PBE predicts that r-TiAl₂ has a formation energy of -0.44 eV per atom.
PBEsol predicts that Sc₂O₃ (scandium oxide) [R3̄c, no. 167] has a formation energy of -3.61 eV per atom. In experiments on Sc2O3 (C-type (bcc), Ia-3), the formation enthalpy is -1909 kJ/mol, or -3.957 eV/atom (298.15 K).
MACE-MPA-0 (machine-learned potential) predicts that BaHfO2 [R3m] has a formation energy of -2.45 eV per atom.
PBEsol gives SnSeS [Imma] a formation energy of -0.39 eV per atom.
PET-OMat-S (machine-learned potential) predicts that GeSi₂N₄ [I4̄2d, no. 122] has a formation energy of -0.73 eV per atom.
LDA predicts that Mg₂Cd₂ZnHgTe₆ [C2, no. 5] has a formation energy of -0.48 eV per atom.
optB86b-vdW gives IrNi₂Cu [Pmmm, no. 47] (remark: doubtful: it includes the strain energy of another functional's geometry) a formation energy of 0.05 eV per atom.
LDA gives Ta₃Nb₃P₄N₂ [P1, no. 1] a formation energy of -1.04 eV per atom.